We ran LDA on the (100) surface of AlSb (I-4m2, no. 119) (d_slab = 8.2 Å) (remark: doubtful: it includes the strain energy of another functional's geometry) and found that its surface energy γ is 0.7 J m-2.
Experimentally, SiO2 (phase not stated) has a mean surface energy of 0.287 J/m² (surface free energy in vacuo). We ran SevenNet-l3i5 (machine-learned potential) on the (010) surface of SiO2 (Cc, no. 9) (d_slab = 8.8 Å) and found that its surface energy γ is 1.7 J m-2.
We ran PBEsol on the (010) surface of Nb2AsP (Pc, no. 7) (d_slab = 9.6 Å) and found that its surface energy γ is 2.2 J m-2.
When the (100) surface of Pb3SSeTe (I4mm, no. 107) (d_slab = 4.4 Å) is calculated with SevenNet-l3i5 (machine-learned potential), the surface energy γ is 0.1 J m-2.
When the (100) surface of Ga3PAs2 (I-4m2, no. 119) (d_slab = 7.9 Å) is calculated with r2SCAN+D3(BJ) (remark: doubtful: it includes the strain energy of another functional's geometry), the surface energy γ is 0.9 J m-2.
Measurements on Bi (phase not stated) find a mean surface energy of 0.521 J/m² (512 K, in vacuum or argon). We ran LDA on the (0001) surface of rhombohedral Bi (d_slab = 3.9 Å) (remark: doubtful: it includes the strain energy of another functional's geometry) and found that its surface energy γ is 0.3 J m-2.
When the (110) surface of FeNiS4 (P2/m, no. 10) (d_slab = 5.4 Å) is calculated with optB88-vdW (remark: doubtful: it includes the strain energy of another functional's geometry), the surface energy γ is 0.6 J m-2.
When the (11-20) surface of Si2CGe (P3m1, no. 156) (d_slab = 5.2 Å) is calculated with r2SCAN, the surface energy γ is 0.7 J m-2.
We ran PBE on the (11-20) surface of MgCdSe2 (R3m, no. 160) (d_slab = 10.8 Å) and found that its surface energy γ is 0.4 J m-2.
When the (11-20) surface of WC-type VN (P-6m2) (8.2 Å film) is calculated with RPBE (remark: doubtful: it includes the strain energy of another functional's geometry), the surface energy γ is 3.0 J m-2.
We ran PW91 on the (001) surface of θ-CuGa2 (P4/mmm) (11.5 Å film) (remark: doubtful: it includes the strain energy of another functional's geometry) and found that its surface energy γ is 0.8 J m-2.
We ran r2SCAN on the (0001) surface of Cu3Sn (P63/mmc) (8.5 Å film) and found that its surface energy γ is 1.0 J m-2.
We ran PET-OMat-S (machine-learned potential) on the (100) surface of Rb2SnO2 (P212121, no. 19) (d_slab = 5.9 Å) and found that its surface energy γ is 0.1 J m-2.
We ran PBEsol on the (010) surface of CoCuGaAs (Pmn21, no. 31) (d_slab = 11.5 Å) (remark: doubtful: it includes the strain energy of another functional's geometry) and found that its surface energy γ is 1.8 J m-2.
When the (100) surface of ZrTi5N6 (C2/m, no. 12) (d_slab = 12.8 Å) is calculated with r2SCAN+rVV10, the surface energy γ is 2.0 J m-2.
In experiments on NbC (Fm-3m), the mean surface energy is 2.35 J/m². We ran PBEsol on the (11-20) surface of NbC (P63/mmc, no. 194) (d_slab = 7.8 Å) and found that its surface energy γ is 3.4 J m-2.